Formula; Symmetry; Case; Functional; Remark; Result; expt.
Fe6Zn2C; No. 225; -; r2SCAN meta-GGA; -; "ρ_calc 7.70 g/cm3; signed distance to the hull of all other phases (positive above) 78 meV atom⁻¹; energy of cohesion 4.22 eV/atom; DOS(EF) 0.49 per eV per atom"; -
Fe7RhN; No. 131; -; r2SCAN meta-GGA; -; total magnetic moment per atom 2.3 μB per atom; -
Ba3InSe4Br; I4/mcm; -; r2SCAN+rVV10; -; average volume per atom 31 Å³/atom; -
LiYCo4; No. 216; -; r2SCAN meta-GGA; -; "largest local moment 1.79 μ_B; saturation magnetic polarisation Js 0.81 T; magnitude of the spin polarisation of the Fermi-level density of states 65 %; energy gain of the FM state over the most stable alternative spin configuration 113.2 meV per magnetic atom"; -
Na2ZrSe3; No. 193; -; DFT (PBE); -; total magnetic moment per atom 0.0 μB per atom; -
ilmenite NaBiO3; R-3; -; r2SCANh; -; E_f -1.2 eV/atom; -
CuMnO(PO4); No. 15; -; a test of r2SCAN's magnetic order (no splitting calculated); -; average altermagnetic splitting ⟨ΔE⟩ from HSE06 0.000 eV; -
La4O4(O2)F2; No. 35; -; r2SCAN meta-GGA; -; E_f -3.5 eV/atom; -
Pb2CoTaO6; I4mm; -; r2SCAN meta-GGA; -; "ρ_calc 9.09 g/cm3; energy of cohesion 5.43 eV/atom"; -
spinel tin nitride; No. 227; -; DFT (PBE); -; "ρ_calc 7.18 g/cm3; energy of cohesion 4.12 eV/atom"; density = 7.42 g/cm³ (γ, spinel)
Rb2CuFeCl6; No. 164; -; r2SCAN+rVV10; the magnetic order is undecided; total magnetic moment per atom 0.0 μB per atom; -
CsGa3As2Se2; No. 119; -; r2SCAN+rVV10; -; total magnetic moment per atom 0.0 μB per atom; -
Pb2FeTaO6 (lead iron tantalate); No. 38; transition: Néel; r2SCAN+U fit to orders, Monte Carlo; -; Néel point from a spin-model fit to magnetic orders 448 K; PbFe0.5Ta0.5O3 (alloy): Néel temperature = 180 K (strongly sample dependent, magnetic susceptibility)
Rb2CrI4Br; I4mm; -; r2SCAN+U; -; average volume per atom 43 Å³/atom; -
PdGeSe; No. 29; -; HSE06 hybrid DFT; -; calculated band-gap energy 0.1 eV; -
Na4FeOF4; No. 139; -; r2SCAN meta-GGA; -; "ρ_calc 3.50 g/cm3; signed distance to the hull of all other phases (positive above) 128 meV atom⁻¹; energy of cohesion 4.05 eV/atom"; -
GdW3(CN)N4; No. 8; -; r2SCAN meta-GGA; -; E_f -0.5 eV/atom; -
AgAl5S8; No. 12; -; r2SCAN meta-GGA; -; "ρ_calc 3.33 g/cm3; signed distance to the hull of all other phases (positive above) 156 meV atom⁻¹; energy of cohesion 4.16 eV/atom"; Ag0.5Al2.5S4 (alloy, spinel, Fd-3m): density = 3.26 g/cm³ (X-ray density)
Li2SiO3; Cc; -; r2SCAN0; -; "calculated minimum direct band gap 8.59 eV; ρ_calc 2.59 g/cm3; signed distance to the hull of all other phases (positive above) 40 meV atom⁻¹"; Li2SiO3 (Cmc21): density = 2.52 g/cm³ (298 K)
BaCa2Sb2; I4/mmm; -; HSEsol; -; total magnetic moment per atom 0.0 μB per atom; -
Tl2CdI2Cl2; No. 139; -; r2SCAN meta-GGA; -; "shear modulus of elasticity 9 GPa; Young's modulus 24 GPa"; -
Na2ZnO2; P21/c; -; r2SCAN meta-GGA; -; average volume per atom 13 Å³/atom; -
PrPt3Cd5; No. 38; -; r2SCAN meta-GGA; -; average volume per atom 21 Å³/atom; -
Lu3TaO4N2; No. 1; -; HSE06 hybrid DFT; -; average volume per atom 13 Å³/atom; -